Calculated properties

## the reaction cyclo[CCHCHCHCH]* → CHCHCHCHC* on Si-terminated hexagonal MoSi2(10-11)
r2SCAN+rVV10//rev-vdW-DF2 results
remark: the same calculation in rev-vdW-DF2 missed its lab check
activation barrier relative to the adsorbed reactant: 1.31 eV

## the reaction TaI* → Ta* + I* on Al-terminated Al3Ta(110) precovered with 17.2 Al per nm², 1.4 nm² cell
optB88-vdW//rev-vdW-DF2 results
remark: the same calculation in rev-vdW-DF2 missed its lab check on clean surfaces' barriers; the surface itself rearranges; an adsorbed state may be short-lived; the barrier may be far too high, as the path may not begin at the reactant's lowest pose; only an estimate, as no saddle converged; the top lies below the separated reactants or products
activation barrier relative to the adsorbed reactant: 0.45 eV
ETS − E(separately adsorbed products): -0.28 eV

## SiHCl3(ads) → SiCl3(ads) + H(ads) over Cp-precovered (1.9 per nm²) Ni/Si-terminated NiSi(111), in-plane cell area 1.54 nm²
r2SCAN+rVV10//rev-vdW-DF2 results
remark: the same calculation in rev-vdW-DF2 missed its lab check on clean surfaces' barriers; the saddle is mainly another motion than the bond's breaking
activation barrier relative to the adsorbed reactant: 0.22 eV
transition-state energy relative to the gas-phase reactant: -0.27 eV

## the reaction CH3N* → CH3* + N* on Al/Cu-terminated η2-CuAl(001) (axes b < c < a)
r2SCAN+rVV10//rev-vdW-DF2 results
remark: the same calculation in rev-vdW-DF2 missed its lab check
activation barrier relative to the adsorbed reactant: 1.83 eV

## reaction Ru(dmbd)(CO)3* → Ru(dmbd)(CO)2* + CO* on Ru(0001) precovered with 7.5 NH per nm², 1.59 nm² cell, dmbd: 2,3-dimethylbutadiene
r2SCAN+rVV10//rev-vdW-DF2 results
remark: the same calculation in rev-vdW-DF2 missed its lab check on clean surfaces' barriers; a ligand is bound by another atom than usual; the layer has a lower arrangement that the search missed
activation barrier relative to the adsorbed reactant: 0.17 eV

## CuI* decomposition into Cu* + I* on aluminum-terminated θ-CuAl2(001) with 6.2 C2H5 per nm² already adsorbed, in-plane cell area 1.46 nm²
optB88-vdW//rev-vdW-DF2 results
remark: the same calculation in rev-vdW-DF2 missed its lab check on clean surfaces' barriers; the surface itself rearranges; the layer rearranges into a higher form than its reference, and a lower one may exist; the layer has a lower arrangement that the search missed; the barrier may be too high, as the path starts above the reactants' lowest state; the saddle has no imaginary mode on a rigid slab
activation barrier relative to the adsorbed reactant: 0.67 eV

## the reaction cyclo[CCH(O)CH2CH2CCHCHCH]* → CHCHCCH(O)CH2CH2CCH* on Rh(100)
rev-vdW-DF2 results
remark: this method missed its lab check
activation barrier relative to the adsorbed reactant: 0.79 eV

## surface reaction Ru(CO)3_ads → Ru(CO)2_ads + CO_ads at the Al/Ru-terminated (110) surface of RuAl
r2SCAN+rVV10//rev-vdW-DF2 results
remark: the same calculation in rev-vdW-DF2 missed its lab check; the slab's lower magnetic state isn't used
activation barrier relative to the adsorbed reactant: 0.09 eV

## SiH2Cl2* → SiHCl2* + H* on the Si-terminated MnP-type RhSi(011) surface (b < a < c setting) with 12.6 Si nm⁻² preadsorbed, in-plane cell area 1.58 nm²
r2SCAN+rVV10//rev-vdW-DF2 results
remark: the same calculation in rev-vdW-DF2 missed its lab check on clean surfaces' barriers; the search may have missed a lower arrangement of the layer
activation barrier relative to the adsorbed reactant: 0.44 eV
ETS − E(separately adsorbed products): 1.39 eV
transition-state energy relative to the gas-phase reactant: 0.02 eV

## reaction Pt(MeCp)(CH3)3* → Pt(MeCp)(CH3)2* + CH3* on Pt(111)
rev-vdW-DF2 results
remark: this method missed its lab check; only an estimate, as no saddle converged
activation barrier relative to the adsorbed reactant: 0.58 eV
transition-state energy relative to the gas-phase reactant: -0.88 eV

## CHCHCCH* dissociation into C2H2* and CHC* on Ir(100)
optB88-vdW//rev-vdW-DF2 results
remark: the same calculation in rev-vdW-DF2 missed its lab check
activation barrier relative to the adsorbed reactant: 1.21 eV

## reaction Al(EtCp)(CH3)2* → Al(CH3)2* + (EtCp)* on Al/Ir-terminated IrAl(110)
r2SCAN+rVV10//rev-vdW-DF2 results
remark: the same calculation in rev-vdW-DF2 missed its lab check; an adsorbate's ring lies on the surface, and has nearly left its metal
activation barrier relative to the adsorbed reactant: 0.80 eV

## reaction Ni(acac)2* → Ni(acac)* + acac* on Al/Ni-terminated NiAl(110) precovered with 21.9 Ni per nm², 1.64 nm² cell, acac: acetylacetonate
r2SCAN+rVV10//rev-vdW-DF2 results
remark: the same calculation in rev-vdW-DF2 missed its lab check on clean surfaces' barriers; may include the slab's own magnetism; the program warned about an electronic state; only an estimate, as no saddle converged
activation barrier relative to the adsorbed reactant: 0.37 eV

## dissociation of CH2* into CH* and H* on the Si-terminated TaSi2(10-12) surface precovered with 15.7 Si atoms/nm², in-plane cell area 1.53 nm²
RPBE//rev-vdW-DF2 results
remark: the layer has a lower arrangement that the search missed; the barrier may be too high, as the path starts above the reactants' lowest state; the surface itself rearranges; the layer is metastable; only an estimate, as no saddle converged
activation barrier relative to the adsorbed reactant: 1.87 eV
transition-state energy relative to that on the clean surface, both referenced to the gas phase: 0.43 eV

## elementary step Zr(C2H4)F3* → ZrF3* + C2H4* on the Al-terminated D0₂₃-ZrAl3(110) slab
RPBE//rev-vdW-DF2 results
remark: the saddle has no imaginary mode on a rigid slab
activation barrier relative to the adsorbed reactant: 1.05 eV

## elementary step BH2N(C(CH3)(NCH(CH3)2))(CH(CH3)2)* → BH2* + iPr-AMD* over Cu(111), iPr-amd: N,N'-diisopropylacetamidinate
rev-vdW-DF2 results
remark: this method missed its lab check; a lower, chelated state may have been missed
activation barrier relative to the adsorbed reactant: 1.21 eV

## reaction [CH3][N]1[SiH]2[N]([CH3])[C]12[CH3]* → cyclo[C(CH3)(NCH3)N(CH3)SiH]* on Co(0001)
optB88-vdW//rev-vdW-DF2 results
remark: the same calculation in rev-vdW-DF2 missed its lab check; the path may rise further; it probably has a faster way to split; only an estimate, as no saddle converged; further bonds break past the saddle
activation barrier relative to the adsorbed reactant: 1.01 eV
transition-state energy relative to the gas-phase reactant: -2.32 eV

## N2* → 2 N* on Si/Ti-terminated Ti5Si3(0001)
r2SCAN+rVV10//rev-vdW-DF2 results
remark: the same calculation in rev-vdW-DF2 missed its lab check; run without spin, with rev-vdW-DF2's change with spin added; the program warned about an electronic state
activation barrier relative to the adsorbed reactant: 0.74 eV
transition-state energy relative to the gas-phase reactant: -1.84 eV

## H elimination from adsorbed SiH3Br to adsorbed SiH2Br on Si-terminated ZrSi2(021) (lattice axes c < a < b)
optB88-vdW//rev-vdW-DF2 results
remark: the same calculation in rev-vdW-DF2 missed its lab check
activation barrier relative to the adsorbed reactant: 0.23 eV
transition-state energy relative to the gas-phase reactant: -0.32 eV

## the reaction Ti(CH3)Cl3* → TiCl3* + CH3* on Si-terminated C54-TiSi2(111) precovered with 17.6 Ti per nm², 1.36 nm² cell
rev-vdW-DF2 results
remark: this method missed its lab check on clean surfaces' barriers; the program warned about an electronic state; it may split as it lands
activation barrier relative to the adsorbed reactant: 0.73 eV

## elementary step SiCl3I* → SiCl2I* + Cl* at the Co/Si-terminated (110) surface of CoSi2
rev-vdW-DF2 results
remark: this method missed its lab check; a lower path, on which other bonds change too, may exist
activation barrier relative to the adsorbed reactant: 0.75 eV
transition-state energy relative to the gas-phase reactant: 0.04 eV

## reaction CoCp(CO)2* → Co(CO)2* + (Cp)* on Co/Si-terminated CoSi(100) precovered with 5.1 I per nm², in-plane cell area 1.56 nm²
r2SCAN+rVV10//rev-vdW-DF2 results
remark: the same calculation in rev-vdW-DF2 missed its lab check on clean surfaces' barriers; DFT didn't follow the whole path; the slab's lower magnetic state isn't used
activation barrier relative to the adsorbed reactant: 1.63 eV
transition-state energy relative to the gas-phase reactant: 0.96 eV

## reaction Sc(Me-amd)3* → Sc(CH3NC(CH3)NCH2)(Me-amd)2* + H* on Al/Sc-terminated Al3Sc(111) precovered with 6.9 H per nm², 2.03 nm² cell, Me-amd: N,N'-dimethylacetamidinate
RPBE//rev-vdW-DF2 results
remark: the layer rearranges into a higher form than its reference, and a lower one may exist; the search may have missed a lower arrangement of the layer; the reactant is unbound in this method, so this means little
activation barrier relative to the adsorbed reactant: 1.28 eV

## HCOOH* dissociation to HCOO* and H* on the Mo(321) surface at a Cp precoverage of 2.4 nm⁻², in-plane cell area 1.67 nm²
r2SCAN+rVV10//rev-vdW-DF2 results
remark: the same calculation in rev-vdW-DF2 missed its lab check on clean surfaces' barriers; the layer has a lower arrangement that the search missed
activation barrier relative to the adsorbed reactant: 0.27 eV
ETS − E(separately adsorbed products): 1.70 eV